Computed values

Crystal  Case  Functional  Remark  Result
bare TiN(100)  MoCl5 adsorbed on a full inhibitor layer of p-toluidine (bound by toluidine → C7H8N* + ½ H2; 5.6 per nm²), less one molecule per cell,, 1.78 nm² cell  transition-state theory on r2SCAN+rVV10  not checked against measurements; each molecule is taken to wait as the bound ion; the adsorbed precursor is ionized, so this holds only at about one per cell; with estimated vibrations  activation energy of non-dissociative desorption at 400 °C (Arrhenius) 1.33 eV; log10 of the pre-exponential factor for molecular desorption in s⁻¹ at 400 °C 16.8; log10 of the first-order rate constant for molecular desorption in s⁻¹ at 250 °C 4.0; log10 of the first-order rate constant for molecular desorption in s⁻¹ at 400 °C 6.9; log10 of the first-order rate constant for molecular desorption in s⁻¹ at 550 °C 8.7
bare Ru(0001)  bis(cyclopentadienyl)cobalt adsorbed on a full inhibitor layer of aniline (bound by aniline → C6H6N* + ½ H2; 1.9 per nm²), less one molecule per cell,, 1.57 nm² cell  transition-state theory on r2SCAN+rVV10  not checked against measurements; with estimated vibrations  activation energy of non-dissociative desorption at 250 °C (Arrhenius) 1.61 eV; log10 of the pre-exponential factor for molecular desorption in s⁻¹ at 250 °C 17.8; log10 of the first-order rate constant for molecular desorption in s⁻¹ at 150 °C -1.3; log10 of the first-order rate constant for molecular desorption in s⁻¹ at 250 °C 2.4; log10 of the first-order rate constant for molecular desorption in s⁻¹ at 350 °C 4.8
amorphous HfO2 with 6.7 OH/nm²  tris(cyclopentadienyl)lanthanum adsorbed on a full inhibitor layer of aniline (bound by aniline + OH* → C6H6N* + H2O; 4.2 per nm²), A = 1.19 nm² per cell  transition-state theory on r2SCAN+rVV10  not checked against measurements; one patch of a glass that a learned potential made; with estimated vibrations  activation energy of non-dissociative desorption at 250 °C (Arrhenius) 0.84 eV; log10 of the pre-exponential factor for molecular desorption in s⁻¹ at 250 °C 17.6; log10 of the first-order rate constant for molecular desorption in s⁻¹ at 150 °C 7.6; log10 of the first-order rate constant for molecular desorption in s⁻¹ at 250 °C 9.5; log10 of the first-order rate constant for molecular desorption in s⁻¹ at 350 °C 10.8
amorphous Al2O3 with 7.2 OH/nm²  Mo(CO)6 adsorbed on a full inhibitor layer of octylphosphonic acid (bound by OctPO3H2 → OctPO3H2*; 4.5 per nm²), less one molecule per cell,, A = 1.11 nm² per cell  transition-state theory on rev-vdW-DF2//r2SCAN+rVV10  not checked against measurements; one patch of a glass that a learned potential made; the reference layer relaxed to a lower form; the slab has a lower form; with estimated vibrations  activation energy of non-dissociative desorption at 250 °C (Arrhenius) 0.40 eV; log10 of the first-order rate constant for molecular desorption in s⁻¹ at 150 °C 11.7; log10 of the first-order rate constant for molecular desorption in s⁻¹ at 250 °C 12.6
amorphous SiO2 with 4.1 OH/nm²  Mo(CO)6 adsorbed on a full inhibitor layer of (dimethylamino)dimethyl(octyl)silane (bound by SiMe2(nOct)(NMe2) + H* → SiC10H23* + C2H7N; 2.8 per nm²), A = 1.45 nm² per cell  transition-state theory on optB88-vdW//r2SCAN+rVV10  not checked against measurements; one patch of a glass that a learned potential made; the slab has a lower form; with estimated vibrations  activation energy of non-dissociative desorption at 250 °C (Arrhenius) 0.87 eV; log10 of the first-order rate constant for molecular desorption in s⁻¹ at 150 °C 6.1; log10 of the first-order rate constant for molecular desorption in s⁻¹ at 250 °C 8.1; log10 of the first-order rate constant for molecular desorption in s⁻¹ at 350 °C 9.4
clean (111) surface of copper  HfCl4 adsorbed on a full inhibitor layer of p-toluidine (bound by toluidine → C7H8N* + ½ H2; 4.0 per nm²), less one molecule per cell,, A = 1.48 nm² per cell  transition-state theory on optB88-vdW//r2SCAN+rVV10  not checked against measurements; it binds more strongly between the inhibitors; with estimated vibrations  activation energy of non-dissociative desorption at 250 °C (Arrhenius) 0.53 eV; log10 of the first-order rate constant for molecular desorption in s⁻¹ at 150 °C 10.1; log10 of the first-order rate constant for molecular desorption in s⁻¹ at 250 °C 11.4; log10 of the first-order rate constant for molecular desorption in s⁻¹ at 350 °C 12.2